Task: estimate the r2SCAN meta-GGA result for an O atom (bonded to 1 Ga and 2 Zn; 3.49 Å from the defect) at an O vacancy (charge 0; the missing O was bonded to 1 Ga and 2 Zn; nearest metals Ga at 1.4 Å, Zn at 1.8 Å, Ga at 2.9 Å, Zn at 3.1 Å and Ga at 3.8 Å) in low-density a-InGaZnO4 (ρ = 5.53 g/cm³) (remark: not checked against measurements; a learned potential made the glass; with the core hole its sign may differ).
Answer: initial-state O 1s binding-energy shift (relative to its element's mean in the defect-free film) 0.07 eV and initial-state O 1s binding-energy shift (relative to the same atom without the defect) 0.08 eV